DFT results

When Sr2GaSiAs (P21/m) is calculated with PET-OMat-S (machine-learned potential), the arithmetic mean of the Voigt and Reuss shear moduli is 17.60 GPa, the polycrystalline Young's modulus (Hill) is 44.98 GPa, the νH is 0.278, the polycrystalline longitudinal elastic wave velocity vl is 3.830 km s⁻¹, the isotropic aggregate VS is 2.124 km s⁻¹ and the Debye temperature from elastic wave velocities is 227.7 K.
We ran HSE06+D3(BJ) on C26H8Cl2F14N2O4 (P-1) and found that its computed Eg (direct) is 2.490 eV.
We ran PBEsol on Mo₂FeB₂ (molybdenum iron boride) (P4/mbm) and found that its net spin moment is 0.4 μB/atom.
When MgYCu₂ (P6₃/mmc) (at 5 GPa) is calculated with MGGAC, the mean density of states in a window of roughly ±0.2 eV centred on EF is 0.698 states/eV per atom.
We ran MACE-MPA-0 (machine-learned potential) on MgCd₂Zn₂O₅ (I-4m2) (remark: without LO-TO splitting) and found that its highest Γ-point phonon frequency is 519 cm^-1.
When Fe₃Co₄Pd₃ (P3m1) is calculated with r2SCAN, the computed band gap is 0.0 eV.
When Ge₂H₄O₂SSe (Pc) (at 3 GPa) is calculated with HSE06+D3, the longest H bond length in the first coordination shell is 1.514 Å and the volumetric strain is -13.14 %.
We ran PBEsol on BaNbB4 (P6/mmm) (on the lattice of CaNbB4) and found that its mean density of states in a window of roughly ±0.2 eV centred on EF is 0.343 states/eV per atom, its arithmetic mean of the Voigt and Reuss shear moduli is 199.9 GPa, its polycrystalline Young's modulus (Hill) is 482.9 GPa, its C11 is 510.1 GPa, its C12 is 132.5 GPa and its C13 is 156.9 GPa.